[DFT (r2SCAN)] Li2NiSc2S5 (R-3m, no. 166): heat of formation = -1.5 eV/atom
[DFT (r2SCAN)] Cu2PtRuO5 (P-1, no. 2): calculated density = 8.19 g/cm3, energy relative to the most stable decomposition products = 175 meV atom⁻¹, cohesion energy = 4.47 eV/atom
[hybrid DFT (HSE06)] BiNbReO6 (P-1, no. 2): max. atomic moment = 1.06 μB, saturation magnetic polarisation J_s = 0.00 T, FM stabilisation energy against the most favourable competing order = -186 meV per magnetic atom
[r2SCAN+U] Cs4BiCu6SbF22 (Cm, no. 8) (remark: the magnetic order is undecided): magnetic moment per atom = 0.1 Bohr magnetons per atom
[DFT (r2SCAN)] SrYO(BO3) (Pnma, no. 62): magnetic moment per atom = 0.0 Bohr magnetons per atom
[r2SCAN+rVV10] Mo5NiP2 (I4/mcm, no. 140): calculated density = 9.12 g/cm3, energy relative to the most stable decomposition products = 90 meV atom⁻¹, cohesion energy = 5.57 eV/atom, density of states at the Fermi level = 0.58 per eV per atom
[DFT (r2SCAN)] FrDy2AlO5 (R32, no. 155): average volume per atom = 16 Å3/atom
[r2SCAN+rVV10] SiTe3 (P41, no. 76): average volume per atom = 33 Å3/atom